LiLa2Ni4Si3 in P-4m2, tetragonal | r²SCAN | La quadrupolar coupling constant CQ (absolute value) 51.0 MHz | max. NQR freq. (La) 10.8 MHz